First-principles data

At the r²SCAN level, Ba3In2P4 (C2/c) shows a volume of 30.4 Å³ per atom.
At the r2SCAN+rVV10 level, Ba₂NBr (R3̄m) shows a density of 5.32 g/cm³ and a cohesive energy of 4.18 eV/atom.
At the r2SCAN+rVV10 level, Ba₂ScGaTe₅ (Cmc2₁) shows a net magnetic moment of 0.00 μB per atom.
At the r2SCAN+rVV10 level, LuTlPo₂ (P6₃/mmc) shows a volume of 35.3 Å³ per atom.